DFT results

Compound & Space group & Theory & Result \\
\hline
CaFr2I2Cl2 & I4/mmm & r²SCAN+rVV10 & density of states effective mass for electrons 0.32 m_0; CB effective density of states at 300 K 4.5e+18 cm^-3; spacing of the two lowest CBs 0.07 eV; effective mass (holes) 2.0 m_0; valence-band density-of-states effective mass 6.4 m_0; N_v at 300 K 4.1e+20 cm^-3 \\
barium orthotellurate & P21/c & r²SCAN & density of states effective mass for electrons 0.66 m_0; CB effective density of states at 300 K 1.3e+19 cm^-3; spacing of the two lowest CBs 0.10 eV; effective mass (holes) 7.3 m_0; valence-band density-of-states effective mass 9.2 m_0; N_v at 300 K 7e+20 cm^-3 \\
VMg2I6 & P-31m & r²SCAN+U+rVV10 & density of states effective mass for electrons 9.9 m_0; CB effective density of states at 300 K 7.8e+20 cm^-3; energy distance to the next-lowest conduction band with the same spin orientation 0.01 eV; effective mass (holes) 5.2 m_0; valence-band density-of-states effective mass 5.0 m_0; N_v at 300 K 2.8e+20 cm^-3 \\
(NH4)3KCu2Cl8·4H2O & P-4 & r²SCAN+rVV10 & density of states effective mass for electrons 15 m_0; CB effective density of states at 300 K 1.5e+21 cm^-3; energy distance to the next-lowest conduction band with the same spin orientation 0.00 eV; opposite-spin CB edge relative to the overall CB minimum 3.33 eV; effective mass (holes) 2.6 m_0; valence-band density-of-states effective mass 1.5 m_0 \\
Cs2Cu2CrS4 & P42/mcm & r²SCAN & density of states effective mass for electrons 0.57 m_0; CB effective density of states at 300 K 1.1e+19 cm^-3; energy distance to the next-lowest conduction band with the same spin orientation 0.38 eV; opposite-spin CB edge relative to the overall CB minimum 0.70 eV; effective mass (holes) 1.2 m_0; valence-band density-of-states effective mass 0.95 m_0 \\
W3RbCl9 & P-3 & r²SCAN+U & density of states effective mass for electrons 11 m_0; CB effective density of states at 300 K 9.7e+20 cm^-3; energy distance to the next-lowest conduction band with the same spin orientation 0.33 eV; opposite-spin CB edge relative to the overall CB minimum 0.00 eV; effective mass (holes) 6.2 m_0; valence-band density-of-states effective mass 4.0 m_0 \\
InBa3As3 & Cmce & r²SCAN+rVV10 & density of states effective mass for electrons 0.58 m_0; CB effective density of states at 300 K 1.1e+19 cm^-3; spacing of the two lowest CBs 0.40 eV; effective mass (holes) 0.84 m_0; valence-band density-of-states effective mass 1.2 m_0; N_v at 300 K 3.2e+19 cm^-3 \\
K2O2Cl & I4/mmm & r²SCAN & density of states effective mass for electrons 6.0 m_0; CB effective density of states at 300 K 3.7e+20 cm^-3; energy distance to the next-lowest conduction band with the same spin orientation 3.96 eV; valence-band density-of-states effective mass 26 m_0; N_v at 300 K 3.3e+21 cm^-3; energy offset ΔE to the next same-spin valence band 0.44 eV \\
NaVO5As & P21/c & r²SCAN+U & density of states effective mass for electrons 10 m_0; CB effective density of states at 300 K 8.2e+20 cm^-3; energy distance to the next-lowest conduction band with the same spin orientation 0.02 eV; effective mass (holes) 9.2 m_0; valence-band density-of-states effective mass 10 m_0; N_v at 300 K 8.4e+20 cm^-3 \\
C4H6N6O6 & P-1 & r²SCAN+rVV10 & density of states effective mass for electrons 3.1 m_0; CB effective density of states at 300 K 1.4e+20 cm^-3; spacing of the two lowest CBs 0.05 eV; effective mass (holes) 2.3 m_0; valence-band density-of-states effective mass 2.3 m_0; N_v at 300 K 8.8e+19 cm^-3 \\
MoTeO6 & R-3 & r²SCAN & density of states effective mass for electrons 1.6 m_0; CB effective density of states at 300 K 5.1e+19 cm^-3; spacing of the two lowest CBs 0.76 eV; effective mass (holes) 3.4 m_0; valence-band density-of-states effective mass 8.2 m_0; N_v at 300 K 5.8e+20 cm^-3 \\
UTlH2Cl8 & P-1 & r²SCAN+rVV10 & density of states effective mass for electrons 9.6 m_0; CB effective density of states at 300 K 7.4e+20 cm^-3; energy distance to the next-lowest conduction band with the same spin orientation 0.00 eV; opposite-spin CB edge relative to the overall CB minimum 0.25 eV; valence-band density-of-states effective mass 23 m_0; N_v at 300 K 2.7e+21 cm^-3 \\
chromium niobate & P2/c & r²SCAN+U & density of states effective mass for electrons 1.7 m_0; CB effective density of states at 300 K 5.6e+19 cm^-3; energy distance to the next-lowest conduction band with the same spin orientation 0.07 eV; effective mass (holes) 5.4 m_0; valence-band density-of-states effective mass 4.8 m_0; N_v at 300 K 2.6e+20 cm^-3 \\
CuLaSrSe3 & P21/m & r²SCAN+rVV10 & density of states effective mass for electrons 0.77 m_0; CB effective density of states at 300 K 1.7e+19 cm^-3; spacing of the two lowest CBs 0.50 eV; effective mass (holes) 1.2 m_0; valence-band density-of-states effective mass 4.6 m_0; N_v at 300 K 2.5e+20 cm^-3 \\
Cu3Ba7H17 & P31c & r²SCAN & density of states effective mass for electrons 1.9 m_0; CB effective density of states at 300 K 6.8e+19 cm^-3; spacing of the two lowest CBs 0.28 eV; effective mass (holes) 1.7 m_0; valence-band density-of-states effective mass 3.7 m_0; N_v at 300 K 1.8e+20 cm^-3 \\
SnKCsF4 & I4mm & r²SCAN+rVV10 & density of states effective mass for electrons 5.0 m_0; CB effective density of states at 300 K 2.8e+20 cm^-3; spacing of the two lowest CBs 1.42 eV; effective mass (holes) 2.3 m_0; valence-band density-of-states effective mass 3.9 m_0; N_v at 300 K 1.9e+20 cm^-3 \\
C30H40S8 & P-1 & r²SCAN+rVV10 & density of states effective mass for electrons 6.0 m_0; CB effective density of states at 300 K 3.7e+20 cm^-3; spacing of the two lowest CBs 1.36 eV; effective mass (holes) 4.2 m_0; valence-band density-of-states effective mass 4.2 m_0; N_v at 300 K 2.2e+20 cm^-3 \\
AgCuSr2Sb2 & P-6m2 & r²SCAN+rVV10 & density of states effective mass for electrons 1.1 m_0; CB effective density of states at 300 K 2.9e+19 cm^-3; spacing of the two lowest CBs 0.10 eV; effective mass (holes) 0.16 m_0; valence-band density-of-states effective mass 0.31 m_0; N_v at 300 K 4.2e+18 cm^-3 \\
C8H9BO5 & P-1 & r²SCAN+rVV10 & density of states effective mass for electrons 5.7 m_0; CB effective density of states at 300 K 3.4e+20 cm^-3; spacing of the two lowest CBs 0.04 eV; effective mass (holes) 3.3 m_0; valence-band density-of-states effective mass 5.3 m_0; N_v at 300 K 3e+20 cm^-3 \\
C14H19NO & P21 & r²SCAN+rVV10 & density of states effective mass for electrons 8.6 m_0; CB effective density of states at 300 K 6.3e+20 cm^-3; spacing of the two lowest CBs 0.00 eV; effective mass (holes) 11 m_0; valence-band density-of-states effective mass 7.7 m_0; N_v at 300 K 5.4e+20 cm^-3 \\
Ca2Ti2O5Se2 & C2/m & r²SCAN & density of states effective mass for electrons 0.58 m_0; CB effective density of states at 300 K 1.1e+19 cm^-3; spacing of the two lowest CBs 0.85 eV; effective mass (holes) 1.9 m_0; valence-band density-of-states effective mass 2.8 m_0; N_v at 300 K 1.2e+20 cm^-3 \\
Fe(N2H4)(PO4) & Pccn & r²SCAN & density of states effective mass for electrons 29 m_0; CB effective density of states at 300 K 3.8e+21 cm^-3; energy distance to the next-lowest conduction band with the same spin orientation 0.00 eV; effective mass (holes) 1.6 m_0; valence-band density-of-states effective mass 1.6 m_0; N_v at 300 K 5.3e+19 cm^-3 \\
C18H26N2O14S2 & P-1 & r²SCAN+rVV10 & density of states effective mass for electrons 7.5 m_0; CB effective density of states at 300 K 5.2e+20 cm^-3; spacing of the two lowest CBs 0.17 eV; effective mass (holes) 28 m_0; valence-band density-of-states effective mass 13 m_0; N_v at 300 K 1.2e+21 cm^-3 \\
VCrMg14O16 & Pmmm & r²SCAN+U & density of states effective mass for electrons 4.3 m_0; CB effective density of states at 300 K 2.3e+20 cm^-3; energy distance to the next-lowest conduction band with the same spin orientation 0.15 eV; effective mass (holes) 2.1 m_0; valence-band density-of-states effective mass 3.8 m_0; N_v at 300 K 1.8e+20 cm^-3 \\